Calculated properties

* Ag4CdGe2S7 in Cc: r2SCAN binding energy of a hydrogen-like donor 25.6 meV, orbital radius of a hydrogen-like donor 28.1 Å, static permittivity that screens a point charge 10.0
* Zn2SnS4 in I-4: a calculation of effective masses (r2SCAN on HSE06's structure, without spin-orbit coupling) holes' distance to the next band at their edge 0.00 eV
* calcite-type AlBO3 in R-3c, gap: HSE06, wavelength: 193, thickness: 500: an independent-particle absorption spectrum (r2SCAN, shifted to HSE06's gap) calculated height of the onset of absorption above the band gap 0.59 eV, refractive index at 193 nm 1.85, birefringence at 193 nm 0.091
* Ba2Ta2O7 in Cmcm: r2SCAN for the defects, against the other code's G0W0 band edges p-type doping limit above G0W0's valence-band top 2.42 eV, n-type doping limit below G0W0's conduction-band bottom 0.35 eV
* Cu2ZnSiTe2S2(1 0 0) surface in C2: HSE06, as a correction to r2SCAN+rVV10 (remark: about 0.5 eV more on a face of like energy) ionisation energy by HSE06 at the most stable face 5.04 eV, electron affinity by HSE06 3.05 eV
* UHf3N4 in R-3m, neutral N monovacancy: r2SCAN change of the net moment by a vacancy -0.19 μB
* Ag(SeO3)Br in P-1: r2SCAN+rVV10 magnetic moment 0.00 μB per atom
* Ti2Nb3B6 in Cmmm: r2SCAN bulk modulus 259 GPa